First-principles data

1. Tl2ZnF4 in I4/mmm: r2SCAN (remark: without LO-TO splitting) top zone-centre optical mode 394 cm-1
2. monoclinic NaSb2O2Cl3 in C2/m, No. 12: r²SCAN+rVV10 computed min. direct gap 2.34 eV
3. triclinic GeSiAs2O7 in P1, No. 1: r²SCAN+rVV10 V/N 15.6 A^3/atom
4. cubic KLiZrF6 in F-43m, No. 216: r2SCAN (remark: without LO-TO splitting) top zone-centre optical mode 600 cm-1